Simulation summary

Si4O7Br2 (C2) by r2SCAN => V/N 21 Å³ per atom
Gd₂Ni₂Al (Immm) by r2SCAN => crystal density 8.05 g/cm³, energy relative to competing phases -12 meV/atom, cohesive energy per atom 4.65 eV per atom, D(E_F) 0.71 per eV per atom